At the r²SCAN level, LaCu3Zn2 (space group Cmmm, #65) shows a plasma frequency ωp of 4.74 eV, a √⟨v_F²⟩ of 5.26 ×10⁵ m/s, a resistivity–mean free path product (ρλ) of 12.2 ×10⁻¹⁶ Ω m², a minimum plasma energy ħω_p of 4.18 eV, an ωp,max of 5.63 eV and a ρ0λ along the best axis of 9.16 ×10⁻¹⁶ Ω m².
According to r²SCAN, Sc2IrPt (space group P4/mmm, #123) has an imaginary part of the dielectric constant due to interband transitions at 3 eV of 5.7 and an imaginary part of the dielectric constant due to interband transitions at 5 eV of 16.
According to HSE06, LaBi3Te6 (space group P21/m, #11) has a calculated Eg (direct) of 1.13 eV, a calculated energy gap including spin-orbit interaction of 0.21 eV and a calculated smallest direct gap including spin–orbit coupling (SOC) of 0.39 eV.
According to r²SCAN, Au6Zn8Sn (space group R-3, #148) has a DOS at the Fermi level (SOC included) of 0.23 per eV per atom.
According to r2SCAN+rVV10, silver bismuth sulphide (space group R-3m, #166) has an electron effective mass mn* (density of states) of 0.48 mₑ, an effective density of states for electrons at T = 300 K of 8.4e+18 cm⁻³, an energy difference between the first and second conduction bands of 1.18 eV, a hole mass of 1.1 mₑ, a mdh* of 6.0 mₑ and a VB effective density of states at 300 K of 3.7e+20 cm⁻³.
At the r²SCAN level, Tl2Cu3(SeO3)6 (space group P-1, #2) shows an electron effective mass mn* (density of states) of 4.6 mₑ, an effective density of states for electrons at T = 300 K of 2.5e+20 cm⁻³, an energy difference from the first conduction band to the next with the same spin of 0.00 eV, a hole mass of 21 mₑ, a mdh* of 10 mₑ and a VB effective density of states at 300 K of 7.9e+20 cm⁻³.
According to r²SCAN, Sr2NiAl4Ge2 (space group I4/mmm, #139) has a calculated bandgap of 0.00 eV.
According to r²SCAN, VNiRuGe (space group I-4m2) has an imaginary part of the dielectric constant due to interband transitions at 0.5 eV of 48, an imaginary part of the dielectric constant due to interband transitions at 0.75 eV of 54, an imaginary part of the dielectric constant due to interband transitions at 1 eV of 38, an imaginary part of the dielectric constant due to interband transitions at 1.25 eV of 42, an imaginary part of the dielectric constant due to interband transitions at 1.5 eV of 31 and an imaginary part of the dielectric constant due to interband transitions at 2 eV of 30.
According to r²SCAN, TaFeP (space group Pnma) has an EFG Vzz (Ta) of -13.1 ×10²¹ V/m², an electric field gradient asymmetry η at the tantalum nucleus of 0.44, a magnitude of the Ta quadrupole coupling constant of 1002 MHz, a highest nuclear quadrupole resonance frequency of tantalum of 210 MHz, an EFG Vzz (Fe) of 2.01 ×10²¹ V/m² and an electric field gradient asymmetry η at the iron nucleus of 0.81.
According to r²SCAN, TiTaFe2Ir2Al2 (space group P-4m2) has a shear modulus μ of 99.9 GPa, a Young's modulus of 259 GPa, a Poisson's ratio (μ) of 0.30, a density of 11.7 g/cc, a bulk modulus B of 212 GPa and a universal elastic anisotropy (AU) of 1.2.
According to HSE06, CuHAsO4·H2O (space group P-1) has a calculated bandgap of 3.88 eV.
At the r2SCAN+rVV10 level, BaSiP2 (space group C2/c, #15) shows a per-atom electron population of the occupied Ba(5p) states of 6.0, a centre of gravity of the occupied Ba 5p states with respect to the top of the valence band of -13.04 eV, a per-atom electron population of the occupied Si(3p) states of 2.5, a per-atom electron population of the occupied P(3p) states of 4.2 and a centre of gravity of the occupied P 3p states with respect to the top of the valence band of -2.11 eV.